DFT results

compound, case, functional, remark, a-axis soft-mode frequency [cm^-1], soft-mode frequency along the b axis [cm^-1], wavenumber of the soft transverse optical phonon polarised along c [cm^-1], soft-mode dielectric strength normalised to the sum over all polar phonons (E ∥ a), soft-mode fraction of the ionic dielectric constant along b, Δε_soft/ε_ion along c
B1 SrO with 4 substitutional Be on the Sr sublattice per 16-formula-unit supercell, "single SQS, zero stress, space group P1, pseudocubic axes with a ≤ b ≤ c", DFT (LDA), the same calculation in r2SCAN+rVV10 missed its lab check, 248, 210, 177, 0.11, 0.08, 0.10
RP Sr4Ti3O10, "(001) film clamped to the lattice of LaNiO3, space group Cmce, the ideal Ruddlesden-Popper cell's axes a ≤ b", DFT (LDA), the same calculation in r2SCAN+rVV10 missed its lab check; the Ruddlesden-Popper cell can't hold tilts that may lower it; r2SCAN+rVV10 missed a lab check of how strain shifts anatase's soft mode, 162, 162, 211, 0.20, 0.20, 0.43
Ce-substituted perovskite BaZrO3 (1 Ce on Zr sites per 8 formula units), "R-3, stress-free, axes apc ≤ bpc ≤ cpc", DFT-PBEsol, the same calculation in r2SCAN+rVV10 missed its lab check, 92, 92, 92, 0.11, 0.11, 0.11
"anatase TiO2:Pb,H (1 Pb replacing Ti, 2 interstitial H, 16-formula-unit cell)", "most favorable arrangement found, C2 symmetry, no external stress, a ≤ b in the ideal anatase frame", r2SCAN+rVV10, this method missed its lab check, 268, 268, 359, 0.10, 0.10, 0.14